Simulation summary

1. non-crystalline InGaZnO4, O atom (bonded to 1 In and 2 Ga; to 1 In and 3 Ga without the defect; 2.06 Å from the defect) at an O vacancy holding two H (charge 0; as two H on metals; the missing O was bonded to 2 Ga and 1 Zn; nearest metals Ga at 1.9 Å, Zn at 2.1 Å, Ga at 2.5 Å, Ga at 3.1 Å and Zn at 3.4 Å): r²SCAN (remark: such values missed their lab check; a learned potential made the glass; the sign means little, as η is near 1) quadrupole coupling C_Q of ¹⁷O 3.67 MHz, field-gradient asymmetry η 0.97